Computed values

Crystal	Symmetry	Method	Remark	Result
ZnMnRuO₆ (zinc manganese ruthenium oxide)	#102	HSE06 hybrid DFT	-	calculated least direct gap 1.23 eV
half-Heusler TbPdBi	-	r2SCAN+rVV10	-	energy of formation -1.08 eV/atom
PbSb2O6-type SrSb₂O₆	#162	r2SCAN shifted to the HSE06 gap	-	refractive index at long wavelengths 1.79; electronic permittivity 3.19; refractive index at 589 nm 1.81; birefringence at long wavelengths 0.049; birefringence at 589 nm 0.052; Abbe number 46
MgCuAu₄ intermetallic	#12	r2SCAN meta-GGA	-	absorption of a small sphere in water (400 to 700 nm) 28 μm²/μm³; absorption of a small sphere in water (700 to 1350 nm) 2.2 μm²/μm³
Sc₃Ru₄Al intermetallic	#47	r2SCAN meta-GGA	metallic, and in good metals electrons carry most of the heat	bulk over shear modulus 2.39; longitudinal sound speed 5.80 km/s; transverse sound speed 3.01 km/s; mean sound speed 3.36 km/s; Debye temperature 402 K; minimum lattice thermal conductivity 1.1 W/(m K)
Cu₂Au₃Al₂ intermetallic	#71	r2SCAN meta-GGA	-	unscreened plasma energy of free electrons 6.67 eV; least unscreened plasma energy over polarisations 6.16 eV; lowest plasmon 13.24 eV; plasmonic quality −ε1/ε2 at 633 nm 0.29; sunlight absorbed by an opaque piece 31 %; daylight through a 10 nm film 22 %
La₂TiN₃H	#71	HSE06 hybrid DFT	-	calculated least direct gap 0.88 eV; calculated band gap with spin-orbit coupling 0.87 eV; calculated least direct gap with spin-orbit coupling 0.87 eV
C₆H₃B₃F₉K₃	#2	r2SCAN with spin–orbit coupling	-	valence spin splitting 0.00 meV; valence spin splitting coefficient α 0.00 eV Å; conduction spin splitting 0.00 meV; conduction spin splitting coefficient α 0.00 eV Å